DFT results

compound & symmetry & system & method & remark & result \\
\hline
Ba3MoO6 & R-3 & - & DFT (PBEsol) & - & calculated band gap 2.47 eV \\
Mo$_2$PtPd$_6$ & C2/m, monoclinic & - & PET-OMat-S (machine-learned potential) & - & lowest optical phonon at the zone centre (negative if imaginary) 90.12 cm⁻¹ \\
Pd3Cu3Sn2 & Pmm2 & neutral Cu-on-Pd antisite (site 2 of 2), 32-atom cell & HSE06 hybrid DFT & - & density of states within about 0.4 eV of the Fermi level 0.274 states/eV per atom \\
TaMo₃ReS₁₀ & - & 2D slab & HSE06 hybrid DFT & - & ionization potential 5.69 eV \\
ordered Ga$_{0.625}$Al$_{0.375}$N & R3m, rhombohedral & oxygen dopant on a nitrogen site (site 3 of 8), with 4.17% oxygen & r2SCAN meta-GGA & doubtful & net spin moment of the cell 0.103 μB; largest spin moment on one atom 0.002 μB \\
AgIn$_2$Sn$_2$ & I4mm, tetragonal & (1 1 0) surface plane, slab thickness = 11.5 Å & HSE06 hybrid DFT & - & work function 3.98 eV \\
HfSnO$_4$ & - & (001) slab, thickness: approx. 10 Å, indexing: ordered cell & HSE06 hybrid DFT & - & electron affinity 3.86 eV \\
SnGe$_3$Pb$_5$C & R3m, rhombohedral & - & r²SCAN+rVV10 & - & density 8.459 g/cm³; mean distance to the nearest neighbour 2.615 Å; lattice constant a 3.616 Å; lattice constant c 72.03 Å; mean distance from C to its nearest neighbour 2.241 Å; mean distance from Pb to its nearest neighbour 2.700 Å \\
ZrRhAs & F$\bar{4}$3m, cubic & (1 1 0) surface plane, slab thickness = 8.5 Å & WC & doubtful: it includes the strain energy of another functional's geometry & surface energy 1.93 J/m² \\
MoRu$_3$Ni$_4$ & Cm, monoclinic & neutral boron interstitial defect, relative to the pure elements, supercell of 24 atoms & r2SCAN meta-GGA & - & defect formation energy 0.53 eV \\
YScSe$_2$O$_6$F$_2$ & Pm, monoclinic & - & SevenNet-0 (machine-learned potential) & - & bulk modulus 63 GPa \\
Mg$_2$HgZnS$_4$ & I$\bar{4}$2m, tetragonal & - & HSE06 hybrid DFT & - & lattice constant a 5.693 Å; lattice constant c 11.20 Å; density 4.052 g/cm³; mean distance to the nearest neighbour 2.405 Å; shortest distance between two atoms 2.357 Å \\
YAuCuIn & F$\bar{4}$3m, cubic & (1 1 0) surface plane, slab thickness = 7.1 Å & r²SCAN+SOC & doubtful: it includes the strain energy of another functional's geometry & surface energy 1.14 J/m² \\
VMoN$_2$ & Pmm2, orthorhombic & - & N12 & doubtful: it includes the strain energy of another functional's geometry & energy of mixing from MoN and VN in the P-6m2 structure -25.38 meV/atom \\
Ca$_4$S$_3$ & R$\bar{3}$m, rhombohedral & (10$\bar{1}$1) surface plane, slab thickness = 6.8 Å & HSE06 hybrid DFT & doubtful & work function 3.64 eV \\
Li$_6$S$_2$Se & I4/mmm, tetragonal & - & DFT (PBEsol) & - & calculated band gap 3.00 eV \\